Calculated properties

At the r2SCAN level, Bi at the Σ13 (431)[-111] symmetric tilt grain boundary in bcc Mo (substituting for Mo 2.9 Å from the boundary plane, one solute atom per 1.01 nm²) (remark: this method missed its lab check) shows a ΔE<sub>seg</sub> (bulk Mo substitutional reference, negative = exothermic segregation) of -0.10 eV.
At the r2SCAN level, Br at the coincidence interface of Mo(001) with TiN(001) (substituting on the most compressed Mo site, one solute atom per 0.79 nm², matched at 8:9 surface cells, rotated by 45°, TiN strained by -0.7% and -0.7%) (remark: not checked against measurements; an idealized interface, with no sites tried inside the TiN) shows a ΔE<sub>seg</sub> (bulk Mo substitutional reference, negative = exothermic segregation) of -1.62 eV.